Simulation summary

Ru (space group Fm-3m), sheared along [11-2] on (111) with all other stress components relaxed to a constant 2 GPa hydrostatic tension, stress and strain in excess of their hydrostatic values; r²SCAN (remark: past the first instability in r2SCAN); distance between the Ru-Ru neighbours that the load stretches most (at 10.5% shear strain) 2.817 Å; distance between the Ru-Ru neighbours that the load stretches most (at 14% shear strain) 2.868 Å; distance between the Ru-Ru neighbours that the load stretches most (at 17.5% shear strain) 2.923 Å; distance between the Ru-Ru neighbours that the load stretches most (at 21% shear strain) 2.979 Å; distance between the Ru-Ru neighbours that the load stretches most (at 24.5% shear strain) 3.036 Å
3R-MoS2, K incorporated on the Mo sublattice, at the chemical-potential limit giving the lowest formation energy, Δμ(K) = -2.29 eV, Δμ(Mo) = -2.79 eV (elemental references); r2SCAN+rVV10 with HSE06 band edges (remark: not checked against measurements); formation energy with Fermi level at valence band top (charge 0) 7.21 eV; formation energy with Fermi level at valence band top (charge -1) 7.37 eV; formation energy with Fermi level at valence band top (charge -2) 8.20 eV; formation energy with Fermi level in mid gap 6.65 eV
1T-HfS2 (space group P-3m1), Cu incorporated on the Hf sublattice; HSE06 (remark: a further charge may be stable; this method missed its lab check); highest stable charge 1 e
an O vacancy holding one H in amorphous In-Si oxide (In:Si = 5:1); HSE06 (relaxed in HSE06) (remark: a learned potential made the glass; not checked against measurements; in r2SCAN it would probably ionise first at some sites); standard deviation over sites of the lowest single-hop barrier (charge +1, from H on metal to a hydroxyl) 0.49 eV; standard deviation over sites of the lowest single-hop barrier (charge +1, H moves among the metals) 0.53 eV
atomic Co adsorbed on Co/Si-terminated CoSi(100) precovered with 15.4 Si per nm², surface cell area 1.56 nm²; rev-vdW-DF2 (remark: this method missed its lab check on clean surfaces; the surface itself rearranges; the layer is metastable; the clean surface's cell may differ in width); change in adsorption energy from the clean surface (positive if weaker) -2.27 eV
the gas-phase dissociative ionization e⁻ + Nb(O)H(OiPr)2 → NbO(OiPr)2 + H⁺ + 2 e⁻; B2GP-PLYP-D3(BJ)//ωB97X-D3(BJ) (remark: not checked against measurements); thermochemical threshold energy at 0 K 16.71 eV
α-cristobalite SiO2(101) with 4.9 single silanols per nm², Zr atom (bonded to 4 O, and to O of the surface) of intact adsorbed Zr(OEt)4, coverage 0.61 per nm²; PBEsol ΔSCF on r2SCAN+rVV10 geometries (remark: not checked against measurements; less sure for a transition metal in a compound); core-level Zr 3d5/2 binding-energy shift (relative to Zr bonded to 4 O in gaseous Zr(OEt)4) 0.25 eV
aqueous-phase reaction [Hg(C2H3N3)(H2O)5]²⁺ + C2H3N3 → [Hg(C2H3N3)2(H2O)3]²⁺ + 2 H2O, ligand, in any protonation state: 1,2,4-triazole; DLPNO-CCSD(T)/CBS//B3LYP-D4 plus ωB97M-V/SMD solvation with no outer waters (remark: the same calculation in ωB97M-V/SMD missed its lab check; the method's mean absolute error on like measurements is 9.5 log units; a structure keeps a stray imaginary mode); log10 of the binding constant at 25 °C 8.7
Er-doped polar orthorhombic HfO2 (Pca2₁) with Er on 6.25% of cation sites and charge-compensating vacancies on 1.56% of O sites, (001) layer biaxially strained by -2%, one Hf30Er2O63 quasirandom cell, no configurational averaging; HSE06 on r2SCAN+rVV10 geometries (remark: not checked against measurements; 4f levels left out); calculated band gap (counting any defect levels) 4.90 eV
gas-phase ion-pair formation e⁻ + SiMe3(CH2tBu) → SiMe3⁻ + CH2tBu⁺ (rearranged) + e⁻; CCSD(T)//ωB97X-D3(BJ) (remark: not checked against measurements); thermochemical threshold energy at 0 K 9.48 eV
gas-phase exchange reaction Sc(N(CH3)2)3 + SiH2Cl2 → Sc(N(CH3)2)2Cl + SiH2ClN(CH3)2; ωB97M-V//ωB97X-D3(BJ) (remark: not checked against measurements); reaction enthalpy at 298 K -109.1 kJ/mol; Gibbs energy of reaction at 100 °C and 1 bar -113.1 kJ/mol; Gibbs energy of reaction at 200 °C and 1 bar -114.1 kJ/mol; Gibbs energy of reaction at 300 °C and 1 bar -115.0 kJ/mol; Gibbs energy of reaction at 400 °C and 1 bar -115.9 kJ/mol
a-InGaZnO4 (low density, 5.53 g/cc), O atom (neighbours Ga at 1.82 Å (which has 4 O), Zn at 1.95 Å (4 O), Ga at 1.96 Å (3 O); 3.04 Å from the defect) at an O vacancy (charge 0; the missing O was bonded to 1 In and 2 Ga; nearest metals Ga at 1.5 Å, In at 1.7 Å, Ga at 2.5 Å, Zn at 3.3 Å and In at 3.4 Å), broadened by 1 eV, energy scale aligned to the experimental peak of ZnO; r2SCAN with a full core hole (remark: not checked against measurements; a learned potential made the glass); peak cross-section of the O K-edge absorption (1st of 3 peaks) 1.11 Mb; peak cross-section of the O K-edge absorption (2nd of 3 peaks) 0.51 Mb; peak cross-section of the O K-edge absorption (3rd of 3 peaks) 0.50 Mb
amorphous ternary oxide containing indium and zinc in a mole ratio of 1 to 5, O atom (bonded to 4 Zn; 3.70 Å from the defect) at interstitial H (charge +1; as a hydroxyl; nearest metals Zn at 2.4 Å, Zn at 2.4 Å, Zn at 2.5 Å, In at 2.7 Å and Zn at 2.7 Å); LAK on r2SCAN geometries (remark: such values missed their lab check; a learned potential made the glass); quadrupole coupling C_Q of ¹⁷O 1.04 MHz
In2Te3 analogue of monolayer α-In2Se3, relaxed from a polar start, tetrahedral metal below and octahedral metal above; r2SCAN+rVV10 (remark: not checked against measurements); calculated band gap 1.01 eV
binding of C3H2O4²⁻ to [Ru(C3H2O4)2(H2O)2]⁻ in water to give [Ru(C3H2O4)3]³⁻ and 2 H2O, ligand, in any protonation state: malonate; r2SCAN-D4/SMD//B3LYP-D4 with no outer waters (remark: the same calculation in ωB97M-V/SMD missed its lab check; the method's mean absolute error on like measurements is 10.1 log units); log10 of the binding constant at 25 °C 13.8
solid C24H43O5Sb (SMILES CC[O][Sb]12([O]C(C(C)(C)C)=CC(C(C)(C)C)=[O+]1)[O]C(C(C)(C)C)=C[C-](C(C)(C)C)[O]2), molecular crystal, sp. gr. C2/c, Z_prim = 4, one ordered configuration of the disordered crystal; rev-vdW-DF2; density 1.341 g/cm³; lattice constant along the unique axis 11.593 Å
one scandium atom on an unsupported 1H-WS2 monolayer with two neighbouring sulfur vacancies on the upper side; HSE06+rVV10 on r2SCAN+rVV10 geometries (remark: the same calculation in r2SCAN+rVV10 missed its lab check); binding energy (at its deepest site, against the free atom, positive if bound) 4.88 eV; energy relative to the free atom (at the transition state for passing through) 0.47 eV; energy relative to an adatom on the pristine sheet (at its deepest site) -3.45 eV; energy relative to an adatom on the pristine sheet (at the transition state for passing through) 1.90 eV
Ga3AlP4 (space group P-43m), Mn on Al's site, an ordered alloy; HSE06; distance from the Mn atom to its nearest neighbour, P (charge +1) 2.37 Å; displacement of the Mn atom from the lattice site (charge +1) 0.04 Å; distance from the Mn atom to its nearest neighbour, P (charge 0) 2.39 Å; displacement of the Mn atom from the lattice site (charge 0) 0.00 Å; distance from the Mn atom to its nearest neighbour, P (charge -1) 2.42 Å; displacement of the Mn atom from the lattice site (charge -1) 0.00 Å
NiSi (space group Pnma), free-standing (010) slab, 0.67 nm thick,, 4 atomic layers thick, top surface covered by an ordered chlorine overlayer at 3.5 atoms nm⁻², T = 300 K, current ∥ [100]; RPBE on rescaled r2SCAN geometries (remark: not checked against measurements); ballistic conductance per width 4.45 G₀/nm; ballistic conductance per cross-sectional area 0.508 ×10¹⁵ S/m²; ratio to the bulk's ballistic conductance per area 0.797; ratio to the bulk's conductivity (at the same constant relaxation time) 0.473; ratio to the clean film's ballistic conductance (along the same crystal direction) 0.779
the reaction AlH(CH3)2* → Al(CH3)2* + H* on Al-terminated Al3Ta(110) precovered with 5.7 I per nm², 1.4 nm² cell; r2SCAN+rVV10//rev-vdW-DF2 (remark: the same calculation in rev-vdW-DF2 missed its lab check on clean surfaces' barriers; an adsorbed state may be short-lived); activation barrier from the adsorbed reactant 0.39 eV; reverse activation barrier from the separately adsorbed products 0.82 eV
gaseous IrCl2, name: iridium dichloride; G0W0@ωB97X-D3(BJ)//ωB97X-D3(BJ) (remark: not checked against measurements); binding energy of occupied level 1 (counted from the highest, with levels of like energy grouped) 9.9 eV; binding energy of occupied level 2 (counted from the highest, with levels of like energy grouped) 10.7 eV; binding energy of occupied level 3 (counted from the highest, with levels of like energy grouped) 10.8 eV; binding energy of occupied level 4 (counted from the highest, with levels of like energy grouped) 11.1 eV; binding energy of occupied level 5 (counted from the highest, with levels of like energy grouped) 12.0 eV; binding energy of occupied level 6 (counted from the highest, with levels of like energy grouped) 12.1 eV
otherwise H-covered Si(110), band of the Si-H stretch of SiH bonded to three Si (2 modes per cell) beside the reacting site before the step AsH3(g) → AsH2* + H* (at two bonded surface atoms (bare Si and bare Si)), 1.3 nm² cell; PBEsol (remark: not checked against measurements); infrared intensity (per cell, field normal to the surface) 16 km/mol
GaP (space group F-43m), recoil event initiated on the gallium sublattice, primary knock-on atom with 4 bonds to P, initial kinetic energy 13.1 eV, directed along [-1 1 0.2], 43° from head-on with a bonded neighbor, aimed 0.5 Å wide of the Ga atom 3.8 Å ahead, one 144-atom simulation at 0 K; PBEsol on r2SCAN geometries (remark: not checked against measurements); energy stored in the relaxed damage 5.56 eV
Cl segregated to the coincidence interface between Ru(0001) and N-terminated TaN(0001) in the WC structure, on the most open Ru position, 1 solute per 1.01 nm², 16:13 surface-cell ratio, 13.9° in-plane rotation, TaN under 2.2% and 2.2% strain; r²SCAN (remark: not checked against measurements; an idealized interface, with no sites tried inside the TaN); segregation energy from a substitutional site in bulk Ru (negative if bound) -0.16 eV
atomic P adsorbate on the Si-terminated ZrSi2 (021) facet, lattice axes ordered c < a < b, 1.6 P/nm², energetically most favourable site; rev-vdW-DF2; largest displacement of a host atom 0.09 Å; strain energy of the host lattice 0.05 eV
SiH2Cl2* → SiHCl2* + H* on Si-terminated TaSi2(10-12) with 11.8 Si/nm² preadsorbed, surface cell area 1.53 nm²; r2SCAN+rVV10//rev-vdW-DF2 (remark: the same calculation in rev-vdW-DF2 missed its lab check on clean surfaces' barriers); activation barrier from the adsorbed reactant 0.78 eV; reverse activation barrier from the separately adsorbed products 2.00 eV; energy of the transition state relative to the gas-phase reactant 0.30 eV
amorphous Ga-Zn oxide (Ga:Zn = 1:5), Zn atom (bonded to 4 O at 1.96 to 2.06 Å) (the highest in coupling of 3 such), defect-free, quenched sample 4; r2SCAN with semicore states (remark: such values missed their lab check; a learned potential made the glass); quadrupole coupling C_Q of ⁶⁷Zn 24.6 MHz
fluorinated monoclinic ZrO2(-111), with 18.0 F per nm², top Zr atom (originally bonded to 6 F; already out on the surface, 6.4 Å from its lattice site) carrying 1 Me2amd (the surface has 1 F fewer; Me2amd = N,N'-dimethylacetamidinate), in a rebuilt form of the surface, 1.33 nm² cell; r2SCAN+rVV10 (remark: includes a rearrangement of the surface; the surface has many rebuilt forms, and lower ones may exist; the surface is metastable, as it has a lower form); Bader charge of the Zr atom 2.71 e; total Bader charge of the ligands -0.40 e; outward displacement of the Zr atom -0.45 Å; length of the Zr atom's shortest bond to the surface 2.13 Å; number of the Zr atom's remaining bonds to the surface 3
interstitial boron at the Σ3 symmetric tilt grain boundary with (111) boundary plane and [1-10] tilt axis in fluorite NiSi2, 0.88 nm² per solute atom; RPBE (remark: not checked against measurements; on the faces it's nearly two separate defects); Rice-Wang change in the work of separation per solute atom (negative if embrittling) (solute left where the cleavage finds it) 1.17 eV
corundum (Al2O3), Y-vacancy pair (Y_Al–V_O), net spin moment: 1 μB for charge +1, 0 μB for charge 0; r²SCAN (remark: such values missed their lab check); relaxation energy (charge +1, from the geometry of charge 0) 1.42 eV; Huang Rhys factor (charge +1, from the geometry of charge 0) 21; effective phonon energy (charge +1, along the +1/0 configuration coordinate) 57 meV; relaxation energy (charge 0, from the geometry of charge +1) 1.39 eV; Huang Rhys factor (charge 0, from the geometry of charge +1) 21; effective phonon energy (charge 0, along the +1/0 configuration coordinate) 58 meV
reaction Zr(CH3O)(MeCp)* → Zr(MeCp)* + CH3O* on Al-terminated D023-ZrAl3(110); optB88-vdW//rev-vdW-DF2 (remark: the same calculation in rev-vdW-DF2 missed its lab check); activation barrier from the adsorbed reactant 0.83 eV
reaction RhCp(CO)2* → RhCp(CO)* + CO* on Rh(211); RPBE//rev-vdW-DF2 (remark: a bond is so stretched that an adsorbate may be little more than its pieces; the path may not begin at the reactant's pose; it probably has a faster way to split); activation barrier from the adsorbed reactant 0.13 eV